oxygen vacancy near the a-Al₂O₃/β-Ga₂O₃(2̄01) interface, 1.4 Å from interface 1 in a-Al₂O₃, coordinated by 3 Al
functional: HSE06 hybrid DFT
remark: one site in one model; a lower structure may be missing; this method missed its lab check; includes rebonding
mass-weighted displacement ΔQ between charge states +2 and 0: 10.8 amu^½ Å

alpha-quartz SiO2 (space group P3221), Ge on Si's site next to interstitial Na, net spin 1 μB at charge 0 and 0 μB at charge -1, in a metastable form at charge 0
functional: HISS
remark: it has rearranged away from the named sites; one charge is never the lowest (negative U)
mass-weighted displacement ΔQ between charge states 0 and -1: 3.10 amu^½ Å
max. atomic displacement, 0/-1: 0.19 Å